Computed values

BaInAl₂Ge (space group Imm2)
functional: HSEsol
average DOS within approximately ±0.2 eV of the Fermi level: 0.273 states/eV per atom

Cu₂ZnSnSeTe₃ (space group Cm), +2% biaxial strain parallel to (001)
functional: HSEsol
volume per atom: 26.9 Å^3/atom

RbCa₂TaO₅ (space group Immm)
functional: DFT-PBEsol
K0: 118 GPa

Cs2InAs (space group Amm2)
functional: PBE0-1/3
theoretical band gap: 1.68 eV

Al₃InNP₃ (space group Cm)
functional: vdW-DF-cx
remark: doubtful: it includes the strain energy of another functional's geometry
E_form: -0.57 eV atom⁻¹

TaNb2C (space group P63/mmc)
functional: DFT-HSE06
theoretical band gap: 0.00 eV

IrAsTe (space group Pmn21)
functional: SevenNet-0 (machine-learned potential)
minimum optical phonon frequency ω_min at the Γ point (imaginary modes negative): 49.15 cm^-1

GaPSiTe (space group P3m1)
functional: HSE06+D3(BJ)
theoretical band gap: 0.78 eV